{"formula": "InVO4", "sg": "I41/amd, #141", "xc": "r²SCAN", "me* [m_0]": 3.50}
{"formula": "La2Ni3RhSi4", "sg": "P-4m2", "xc": "r²SCAN", "EFG tensor eigenvalue Vzz for La [×10²¹ V/m²]": 3.04, "EFG asymmetry (La)": 0.67, "magnitude of the La quadrupole coupling constant [MHz]": 15.2, "highest-frequency La NQR line [MHz]": 3.09, "EFG tensor eigenvalue Vzz for Rh [×10²¹ V/m²]": -3.44, "EFG asymmetry (Rh)": 0.00}